Simulation summary

Formula  Symmetry  Case  Functional  Result
monoclinic MgGeO3  Cm, monoclinic  point defect Si_Ge (6-fold site), 1 of 6 replaced  DFT-PBEsol  lattice constant a 12.32 angstrom; lattice constant b 2.945 angstrom; cell parameter along the c axis 6.025 angstrom; mean distance between the dopant and its 6 nearest neighbours 1.854 angstrom; atomic volume change ΔΩ/Ω0 -2.144 %
monoclinic GaAl5Sb6  Cm, monoclinic  -  DFT-PBEsol  lattice constant a 16.13 angstrom; lattice constant b 4.340 angstrom; cell parameter along the c axis 10.36 angstrom